rev-vdW-DF2 run on titanium tin tantalum sulfide (TiSnTaS₆) (#8), ultrathin sheet, layer number N = 1 (remark: doubtful: it includes the strain energy of another functional's geometry) finished: formation enthalpy = -0.92 eV/atom